crystal & space group & case & functional & result \\
\hline
cubic Ni7O8 & Fm-3m & double counting: fixed, kelvin: 1200 & PBEsol+DMFT at 1200 K with a fixed double counting, paramagnetic & largest long-lived local moment along one axis in paramagnetic DMFT 1.8 Bohr magnetons \\
rhombohedral La2CoRuO6 & R-3 & double counting: fixed, kelvin: 600 & PBEsol+DMFT at 600 K with a fixed double counting, paramagnetic & largest long-lived local moment along one axis in paramagnetic DMFT 2.7 Bohr magnetons; largest equal-time local moment ⟨m_z²⟩^(1/2) from dynamical mean-field theory (DMFT) 2.78 Bohr magnetons \\
triclinic Cu2(OH)Cl3 & P-1 & double counting: fixed, kelvin: 600 & PBEsol+DMFT at 600 K with a fixed double counting, paramagnetic & largest long-lived local moment along one axis in paramagnetic DMFT 0.7 Bohr magnetons; largest equal-time local moment ⟨m_z²⟩^(1/2) from dynamical mean-field theory (DMFT) 0.82 Bohr magnetons \\
SrCrF4 & I4/mcm & double counting: following, kelvin: 600 & PBEsol+DMFT at 600 K, paramagnetic & largest long-lived local moment along one axis in paramagnetic DMFT 3.9 Bohr magnetons; largest equal-time local moment ⟨m_z²⟩^(1/2) from dynamical mean-field theory (DMFT) 3.95 Bohr magnetons \\
orthorhombic Sr2CuO3 & Immm & double counting: following, kelvin: 600 & PBEsol+DMFT at 600 K, paramagnetic & largest long-lived local moment along one axis in paramagnetic DMFT 0.8 Bohr magnetons; largest equal-time local moment ⟨m_z²⟩^(1/2) from dynamical mean-field theory (DMFT) 0.92 Bohr magnetons \\
Ni3O4 & Fd-3m & double counting: following, kelvin: 600 & PBEsol+DMFT at 600 K, paramagnetic & largest long-lived local moment along one axis in paramagnetic DMFT 3.8 Bohr magnetons; largest equal-time local moment ⟨m_z²⟩^(1/2) from dynamical mean-field theory (DMFT) 3.81 Bohr magnetons \\
tetragonal Cs2MnAt4 & I-42m & double counting: following, kelvin: 600 & PBEsol+DMFT at 600 K, paramagnetic & largest long-lived local moment along one axis in paramagnetic DMFT 4.8 Bohr magnetons; largest equal-time local moment ⟨m_z²⟩^(1/2) from dynamical mean-field theory (DMFT) 4.84 Bohr magnetons \\
monoclinic CuP2O6 & C2/c & double counting: following, kelvin: 600 & PBEsol+DMFT at 600 K, paramagnetic & largest long-lived local moment along one axis in paramagnetic DMFT 0.9 Bohr magnetons; largest equal-time local moment ⟨m_z²⟩^(1/2) from dynamical mean-field theory (DMFT) 0.95 Bohr magnetons \\
Cs2Ag2CrS4 & Ibam & double counting: following, kelvin: 600 & PBEsol+DMFT at 600 K, paramagnetic & largest long-lived local moment along one axis in paramagnetic DMFT 2.1 Bohr magnetons; largest equal-time local moment ⟨m_z²⟩^(1/2) from dynamical mean-field theory (DMFT) 2.56 Bohr magnetons \\
monoclinic FeNbCl6 & C2 & u: 4.4, double counting: fixed, kelvin: 600 & PBEsol+DMFT at 600 K with U = 4.4 eV and a fixed double counting, paramagnetic & largest long-lived local moment along one axis in paramagnetic DMFT 3.7 Bohr magnetons; largest equal-time local moment ⟨m_z²⟩^(1/2) from dynamical mean-field theory (DMFT) 3.74 Bohr magnetons \\
monoclinic MnTiI5 & C2/m & double counting: following, kelvin: 600 & PBEsol+DMFT at 600 K, paramagnetic & largest long-lived local moment along one axis in paramagnetic DMFT 4.8 Bohr magnetons; largest equal-time local moment ⟨m_z²⟩^(1/2) from dynamical mean-field theory (DMFT) 4.86 Bohr magnetons \\
hexagonal VBr3 & P6_3/mcm & double counting: following, kelvin: 600 & PBEsol+DMFT at 600 K, paramagnetic & largest long-lived local moment along one axis in paramagnetic DMFT 2.0 Bohr magnetons; largest equal-time local moment ⟨m_z²⟩^(1/2) from dynamical mean-field theory (DMFT) 2.32 Bohr magnetons \\